DFT results

crystal & method & remark & VBO (film − the substrate) [eV] & CBO (film − the substrate) [eV] \\
\hline
SnO$_{2}$(101)/Si$_{2}$N$_{2}$O(010), coincidence cell 4 & r2SCAN+rVV10 with HSE06 band edges & - & -1.02 & -4.82 \\
P-4m2 InGaAs2(100) [zincblende (110)] on P21/c Pb2O3(10-1), fit 2 & r2SCAN+rVV10 with HSE06 band edges & - & 1.54 & 0.109 \\
RbBr(100)/BaSe(100) & r2SCAN+rVV10 with HSE06 band edges & - & -2.22 & 0.477 \\
hexagonal MoS$_{2}$(0001)/LaCuOS(001) & r2SCAN+rVV10 with HSE06 band edges & - & -0.561 & -1.97 \\
KPrO$_{2}$(10-14)/rhombohedral Al$_{2}$O$_{3}$(11-23) & r2SCAN+rVV10 with HSE06 band edges & 4f levels left out & 0.514 & -2.66 \\
Li$_{2}$S(111)/InP(111)B, coincidence cell 2 & r2SCAN+rVV10 with HSE06 band edges & - & -1.20 & 1.74 \\
AgAlO$_{2}$(10-10)/CuFeO$_{2}$(01-12) & r2SCAN+rVV10 with HSE06 band edges & - & -1.11 & 0.0458 \\
GaP(111)B/CeO$_{2}$(111), coincidence cell 2 & r2SCAN+rVV10 with HSE06 band edges & - & 2.42 & 1.15 \\